Calculated properties

Calculations on CuCoOS [P2_1/m, no. 11] with r2SCAN meta-GGA yield a volumetric mass density of 4.87 g cm⁻³.